First-principles data

With DD-PBE0 on HSE06 geometries, we obtain for a Ni dopant on a Ti site (Ni_Ti) in anatase (titania) (charge +2, spin 1, about C2 symmetry) (remark: a lower, rearranged state exists) a net spin on all the Ni atoms of 0.05 electrons, a net spin on all the O atoms of 2.01 electrons and a net spin on all the Ti atoms of -0.06 electrons.